Task: estimate the transition-state theory on HSE06-D3(BJ)//r2SCAN+rVV10 result for the reaction O-H* + ZnEt2 → O-ZnEt* + C2H6 (ZnEt2 = diethylzinc) at a full inhibitor layer of (dimethylamino)trimethylsilane (bound by SiMe3(NMe2) + H* → SiC3H9* + C2H7N; 2.7 per nm²), less one molecule per cell, on amorphous Al2O3 with 7.2 OH per 100 Å² of surface (1.11 nm² surface unit cell, gas-phase pressure of 10 Pa) (remark: not checked against measurements; one patch of a glass that a learned potential made; the slab has a lower form; with estimated vibrations).
Answer: Arrhenius activation energy of the surface reaction starting from the adsorbed state at 250 °C 0.48 eV, log10[k(250 °C)/s⁻¹] for the adsorbed precursor state reacting 8.5, lg(k_rev/s⁻¹), T = 250 °C -5.4, Ea,des of the gaseous product at 250 °C (Arrhenius) 0.34 eV, log10 of the rate coefficient for desorption of the gaseous product in s⁻¹ at 250 °C 11.7 and log10 of the probability of reaction per gas-surface collision at 250 °C 0.0

Task: estimate the transition-state theory on HSE06-D3(BJ)//r2SCAN+rVV10 result for the reaction Ru(chd)(cymene·H)* + H2 → RuH(chd)* + cymene·H2 (with further changes of bonds) on amorphous WO3 with 4.1 OH per nm² (a model of tungsten's native oxide), carrying the product of O-H* + Ru(cymene)(chd) → O-Ru(chd)(cymene·H)* (1.46 nm² surface unit cell, gas-phase pressure of 10 Pa) (remark: not checked against measurements; a lower path may exist; one patch of a glass that a learned potential made).
Answer: Arrhenius activation energy of the surface reaction starting from the adsorbed state at 250 °C 1.04 eV, log10[k(250 °C)/s⁻¹] for the adsorbed precursor state reacting 1.2 and log10 of the probability of reaction per gas-surface collision at 250 °C -10.9

Task: estimate the transition-state theory on optB88-vdW//r2SCAN+rVV10 result for the reaction Ru(EtCp)2 → C14H17Ru* + H* (by C-H scission; Ru(EtCp)2 = bis(ethylcyclopentadienyl)ruthenium) at a full inhibitor layer of butyl(dimethylamino)dimethylsilane (bound by SiMe2(nBu)(NMe2) → SiC8H20N* + ½ H2; 1.9 per nm²) on Ru (0001), bare (1.57 nm² surface unit cell, gas-phase pressure of 10 Pa) (remark: not checked against measurements; an unconfirmed saddle; the inhibitors move aside, over an unknown barrier; with estimated vibrations).
Answer: Arrhenius activation energy of the surface reaction starting from the adsorbed state at 250 °C 1.03 eV, log10[k(250 °C)/s⁻¹] for the adsorbed precursor state reacting 2.9, lg(k_rev/s⁻¹), T = 250 °C 7.8 and log10 of the probability of reaction per gas-surface collision at 250 °C -5.8

Q: What does transition-state theory on r2SCAN+rVV10 give for the reaction Ru(EtCp)(dmpd) → C14H19Ru* + H* (by C-H scission, on the surface's metal atoms; Ru(EtCp)(dmpd) = (2,4-dimethylpentadienyl)(ethylcyclopentadienyl)ruthenium) on bare cubic-phase TaN(100) with a distortion (1.54 nm² surface unit cell, gas-phase pressure of 10 Pa) (remark: this method missed its lab check on sticking probabilities; a higher saddle may lie on the way; a structure isn't fully relaxed; crowded by its periodic images; its electronic state is in doubt; other bonds change too; the adsorbed molecule has a nearly broken bond; the ideal slab's distortion is peculiar to this cell)?
A: The Arrhenius activation energy of the surface reaction starting from the adsorbed state at 250 °C is 1.55 eV, the log10 of the first-order pre-exponential factor for reaction of the adsorbed species in s⁻¹ at 250 °C is 14.6 and the log10[k(250 °C)/s⁻¹] for the adsorbed precursor state reacting is -0.3.

Q: What does transition-state theory on optB88-vdW//r2SCAN+rVV10 give for the reaction Mo(NMe2)3* + H2 → MoH(NMe2)2* + HNMe2 on wurtzite CoO(0001) with 5.7 bridging OH per nm² (a model of cobalt's native oxide), carrying the product of O-H* + Mo(NMe2)4 → O-Mo(NMe2)3* + HNMe2 (1.40 nm² surface unit cell, gas-phase pressure of 10 Pa) (remark: not checked against measurements; a higher saddle may lie on the way; the precursor's own reaction is doubtful; the reference surface relaxed to a lower form; this method nearly closes the oxide's gap)?
A: The Arrhenius activation energy of the surface reaction starting from the adsorbed state at 250 °C is 0.60 eV, the log10[k(250 °C)/s⁻¹] for the adsorbed precursor state reacting is 5.4 and the log10 of the probability of reaction per gas-surface collision at 250 °C is -7.7.

Task: estimate the transition-state theory on optB88-vdW//r2SCAN+rVV10 result for the reaction AlH3(NMe3) → AlH3* + NMe3 (AlH3(NMe3) = trihydrido(trimethylamine)aluminium) at a full inhibitor layer of (dimethylamino)trimethylsilane (bound by SiMe3(NMe2) + H* → SiC3H9* + C2H7N; 2.8 per nm²), less one molecule per cell, on amorphous SiO2 with 4.1 OH per nm² (1.45 nm² cell, gas at 10 Pa) (remark: not checked against measurements; from a constrained structure, not a true saddle; one patch of a glass that a learned potential made; the products lie above the transition state; the slab has a lower form; with estimated vibrations).
Answer: Arrhenius activation energy of the surface reaction starting from the adsorbed state at 250 °C 0.54 eV, log10[k(250 °C)/s⁻¹] for the adsorbed precursor state reacting 7.5 and log10 of the probability of reaction per gas-surface collision at 250 °C -4.2

Task: estimate the transition-state theory on r2SCAN+rVV10 result for the reaction Zr(NMe2)4 → C8H23N4Zr* + H* (by C-H scission; Zr(NMe2)4 = tetrakis(dimethylamido)zirconium) at a full inhibitor layer of butanethiol (bound by BuSH → C4H9S* + ½ H2; 6.1 per nm²) on W (110), bare (1.48 nm² surface unit cell, gas-phase pressure of 10 Pa) (remark: not checked against measurements; from a constrained structure, not a true saddle; with estimated vibrations).
Answer: Arrhenius activation energy of the surface reaction starting from the adsorbed state at 250 °C 6.73 eV, log10 of the first-order pre-exponential factor for reaction of the adsorbed species in s⁻¹ at 250 °C 8.0, log10[k(250 °C)/s⁻¹] for the adsorbed precursor state reacting -56.9 and log10 of the probability of reaction per gas-surface collision at 250 °C -72.4

Q: What does transition-state theory on ωB97M-V//r2SCAN+rVV10 give for the reaction Mo(NtBu)2(NMe2)* + H2 → MoH(NtBu)(NHtBu)(NMe2)* on O-bound bis(tert-butylimido)(dimethylamido)molybdenum fragment from the reaction of Mo(NtBu)2(NMe2)2 with surface O-H (byproduct HNMe2) on amorphous HfO2 having 6.7 OH per nm² (2.39 nm² surface unit cell, gas-phase pressure of 10 Pa) (remark: not checked against measurements; one patch of a glass that a learned potential made; other bonds change too; the reference surface relaxed to a lower form; with estimated vibrations)?
A: The Arrhenius activation energy of the surface reaction starting from the adsorbed state at 250 °C is 1.47 eV, the log10[k(250 °C)/s⁻¹] for the adsorbed precursor state reacting is -4.0, the lg(k_rev/s⁻¹), T = 250 °C is 0.6 and the log₁₀ of the forward reaction rate per surface site (s⁻¹) at 250 °C, back reaction ignored is -11.5.

Q: What does transition-state theory on optB88-vdW//r2SCAN+rVV10 give for the reaction TiBr4 → TiBr3* + Br* at a full inhibitor layer of butanethiol (bound by BuSH → C4H9S* + ½ H2; 5.6 per nm²), less one molecule per cell, on bare (100) face of TiN (1.78 nm² surface unit cell, gas-phase pressure of 10 Pa) (remark: not checked against measurements; an unconfirmed saddle; the inhibitors move aside, over an unknown barrier; the reference layer relaxed to a lower form; with estimated vibrations)?
A: The Arrhenius activation energy of the surface reaction starting from the adsorbed state at 400 °C is 1.18 eV, the log10[k(400 °C)/s⁻¹] for the adsorbed precursor state reacting is 3.2 and the log₁₀ of the forward reaction rate per surface site (s⁻¹) at 400 °C, back reaction ignored is -6.0.

Task: estimate the transition-state theory on rev-vdW-DF2//r2SCAN+rVV10 result for the reaction [C4H9O3P]H* + MoCl5 → [C4H9O3P]MoCl4* + HCl at a full inhibitor layer of butylphosphonic acid (bound by BuPO3H2 + OH* → PC4H10O3* + H2O; 3.4 per nm²) on Mo native oxide, modeled as a-MoO3 with 4.1 OH/nm² (1.46 nm² surface unit cell, gas-phase pressure of 10 Pa) (remark: not checked against measurements; from a constrained structure, not a true saddle; one patch of a glass that a learned potential made; the products lie above the transition state; with estimated vibrations).
Answer: Arrhenius activation energy of the surface reaction starting from the adsorbed state at 400 °C 0.65 eV, log10[k(400 °C)/s⁻¹] for the adsorbed precursor state reacting 8.3 and log10 of the probability of reaction per gas-surface collision at 400 °C -4.2

Q: What does transition-state theory on HSE06-D3(BJ)//r2SCAN+rVV10 give for the reaction Si-H* + MoF6 → Si-F* + MoHF5 on β-Si3N4(0001) with 6.0 Si-H and 6.0 NH per nm² (1.50 nm² cell, gas at 10 Pa) (remark: r2SCAN+rVV10 missed its lab check on sticking probabilities; includes a rearrangement of the surface; the adsorbed molecule has a nearly broken bond)?
A: The Arrhenius activation energy of the surface reaction starting from the adsorbed state at 250 °C is 2.94 eV and the log10[k(250 °C)/s⁻¹] for the adsorbed precursor state reacting is -16.9.

Task: estimate the transition-state theory on r2SCAN+rVV10 result for the reaction Hf(MeCp)2Me2 → C14H19Hf* + H* (by C-H scission; Hf(MeCp)2Me2 = dimethylbis(methylcyclopentadienyl)hafnium) at a full inhibitor layer of butanethiol (bound by BuSH → C4H9S* + ½ H2; 6.1 per nm²) on Cu (111), bare (1.48 nm² surface unit cell, gas-phase pressure of 10 Pa) (remark: not checked against measurements; a surface atom is drawn up, over an unknown barrier; from a constrained structure, not a true saddle; with estimated vibrations).
Answer: Arrhenius activation energy of the surface reaction starting from the adsorbed state at 250 °C 3.99 eV, log10 of the first-order pre-exponential factor for reaction of the adsorbed species in s⁻¹ at 250 °C 14.1, log10[k(250 °C)/s⁻¹] for the adsorbed precursor state reacting -24.4 and log10 of the probability of reaction per gas-surface collision at 250 °C -39.4

Q: What does transition-state theory on rev-vdW-DF2//r2SCAN+rVV10 give for the reaction Mo(PhEt)2 → Mo(PhEt)* + PhEt (Mo(PhEt)2 = bis(ethylbenzene)molybdenum) on AlN(0001) surface terminated by NH2 on three quarters of the top Al and by NH3 on the remaining quarter (1.00 nm² surface unit cell, gas-phase pressure of 10 Pa) (remark: this method missed its lab check on sticking probabilities; a higher saddle may lie on the way; a lower path may exist; an unconfirmed saddle; from a constrained structure, not a true saddle; the polar slab has an unscreened field)?
A: The Arrhenius activation energy of the surface reaction starting from the adsorbed state at 250 °C is 1.97 eV and the log10[k(250 °C)/s⁻¹] for the adsorbed precursor state reacting is -4.7.

Q: What does transition-state theory on HSE06-D3(BJ)//r2SCAN+rVV10 give for the reaction Si-H* + MoCl5 → Si-Cl* + MoHCl4 at a full inhibitor layer of (dimethylamino)trimethylsilane (bound by SiMe3(NMe2) + H* → SiC3H9* + C2H7N; 3.4 per nm²), less one molecule per cell, on silicon (100)-(2×1) surface in which every dimer carries one OH group and one hydrogen atom (OH always on the same side of the row) (1.18 nm² surface unit cell, gas-phase pressure of 10 Pa) (remark: not checked against measurements; an electron may have moved between the precursor and the surface; an unconfirmed saddle; its electronic state is in doubt; with estimated vibrations)?
A: The Arrhenius activation energy of the surface reaction starting from the adsorbed state at 400 °C is 1.41 eV and the log10[k(400 °C)/s⁻¹] for the adsorbed precursor state reacting is 1.7.